WSSe in P3m1, ultrathin sheet, number of layers: 1
functional: DFT (PBE)
remark: doubtful
ionization potential: 5.77 eV